the aqueous-phase oxidation of SiH(OH)2-SiH3 (a model cluster for silicon) by ClO⁻ at the Si-Si bond (stepwise oxidative pathway, 1 M etchant, 3 added explicit waters) was studied in r2SCAN-D4/SMD//B3LYP-D4 (remark: this method missed its lab check), where its Gibbs energy of the reactant complex relative to the separated reactants (25 °C) equals 0.7 kJ/mol, its Gibbs energy of the first transition state relative to the separated reactants (Si-O forms, 25 °C) equals 30.3 kJ/mol, its Gibbs energy of the intermediate relative to the separated reactants (adduct, 25 °C) equals 10.4 kJ/mol, its Gibbs energy of the second transition state relative to the separated reactants (Si-O forms, Si-Si breaks and O-Cl breaks, 25 °C) equals 5.5 kJ/mol and its Gibbs energy of the product complex relative to the separated reactants (25 °C) equals -517.9 kJ/mol. Within ωB97X-D3(BJ), gaseous Mo(CH2CHCH2)3(N(CH3)2) is found to have a dipole moment of 0.82 D. Within DD-r2SCAN, a ruthenium dopant on an indium site in bixbyite In2O3 [Ia-3] (In site surrounded by 6 O atoms averaging 2.18 Å away, m_tot(q = +1) = 2 μB, m_tot(q = 0) = 1 μB) (remark: the carrier changes its orbital on the way; a real capture probably passes through an excited state; the host also self-traps holes; such barriers missed their lab check, and real ones can be far lower) is found to have a Marcus capture barrier (hole capture at charge 0) of 1.51 eV. gaseous Mo((CH3)3CN)2(SiCl3)Cl was studied in ωB97X-D3(BJ), where its dipole moment equals 5.10 D. Within r2SCAN, N-site Cl at the (11-21) twin boundary in TaN (WC structure type) (replacing the most tightly squeezed nitrogen atom, one solute atom for every 0.66 nm²) (remark: not checked against measurements) is found to have a segregation energy from a substitutional site in bulk TaN (negative if bound) of -0.01 eV. Within LC-ωPBE-D3(BJ)/SMD//B3LYP-D4 with no outer waters and a literature proton hydration energy, the acid dissociation [Co(C2H3N3)2(H2O)4]²⁺ ⇌ [Co(C2H2N3)(C2H3N3)(H2O)4]⁺ + H⁺ in water (ligand, in any protonation state: 1,2,4-triazole) (remark: the same calculation in ωB97M-V/SMD missed its lab check; the method's mean absolute error on like measurements is 4.1 log units) is found to have a pKa at 25 °C of 8.4. An O atom (neighbours Ga at 1.82 Å (which has 4 O), Ga at 1.84 Å (4 O), Zn at 2.00 Å (4 O)) in a-Ga-Zn-O (cation ratio Ga:Zn = 5:1) (pristine structure from quench run 7, 1 eV line broadening, absolute energy scale set by the measured peak of ZnO) was studied in r2SCAN with half a core hole (remark: not checked against measurements; a learned potential made the glass), where its peak cross-section of the O K-edge absorption (1st of 2 peaks) equals 1.30 Mb and its peak cross-section of the O K-edge absorption (2nd of 2 peaks) equals 1.08 Mb. Within PBEsol on HSE06 geometries, a defect pair of a vanadium dopant on a silicon site and a chlorine dopant on a carbon site in 4H-SiC (4H polytype, charge +3, spin 1/2, on the quasi-cubic site of C and the quasi-cubic site of Si, about Cs symmetry, nucleus: V with 4 C at 1.88 to 2.22 Å, 1 Cl at 2.47 Å and 3 Si at 2.57 to 2.62 Å, part of the defect and with the most spin) is found to have a net spin on the atom (in its Voronoi cell) of 0.823 electrons. Within transition-state theory with Eckart tunneling on PW6B95-D3(BJ)//ωB97X-D3(BJ), the gas-phase oxidative addition of Si2H6 to the N,N'-dimethylacetamidinate complex Rh(Me-amd)(CO)2, forming Rh(Me-amd)(SiH3)2(CO)2 (Me-amd: N,N'-dimethylacetamidinate) (remark: the same calculation in ωB97M-V missed its lab check on rates; may be far slower at low pressure) is found to have a log10 of the rate constant in cm³ molecule⁻¹ s⁻¹ (100 °C, high-pressure limit) of -21.0, a log10 of the rate constant in cm³ molecule⁻¹ s⁻¹ (200 °C, high-pressure limit) of -19.7, a log10 of the rate constant in cm³ molecule⁻¹ s⁻¹ (300 °C, high-pressure limit) of -18.9 and a log10 of the rate constant in cm³ molecule⁻¹ s⁻¹ (400 °C, high-pressure limit) of -18.3. Within RPBE, Co-for-Ni substitution at the Σ7 (321)[-111] STGB of CsCl-type NiAl (one impurity atom per 0.92 nm²) (remark: not checked against measurements) is found to have a Rice-Wang change in the work of separation per solute atom (negative if embrittling) (solute at its most stable site on either fracture surface) of 0.09 eV. a wurtzite-phase Al0.67Sc0.33N (0001) layer between two grounded Ta-terminated TaN (111) contacts (8 cation planes thick, ordered alloy with zigzag chains of the rarer cation, rock-salt TaN strained to fit the film, abrupt single-domain model, polarized from bottom to top, with one N moved from the film's outermost layer into the electrode at the top interface, one per 55 Å², neutral cell) was studied in PBEsol on r2SCAN+rVV10 geometries (remark: not checked against measurements; the electrode is strained by up to 5.4%; an electrode reconstructed; the defect may be spread over several sites), where its energy to move that N into the electrode equals 1.63 eV. Within HSE06, a cadmium dopant on a boron site in cubic BP (remark: not converged with the cell's size; not checked against measurements) is found to have an emission width at 300 K (electron capture at charge 0) of 0.25 eV.